Simulation summary

compound & theory & remark & ΔE_ads from the free atom (negative = exothermic) [eV] \\
\hline
a single B adatom on bare Ge(100), with buckled dimers (p(2×2)) & rev-vdW-DF2 & not checked against measurements; the adatom is metastable, as it's lower once it enters or rearranges the surface & -3.835 \\